Crystal & System & Functional & Density of states N(E) averaged over approximately EF ± 0.2 eV [states/eV per atom] & Energy difference ΔE with respect to the unstrained lattice [meV atom⁻¹] & Average of the two in-plane principal stresses (tension taken as positive) [GPa] \\
\hline
A15 Cr3Rh & biaxially strained by -0.5% in the (001) plane & DFT-r2SCAN & 1.474 & 1.002 & -2.720 \\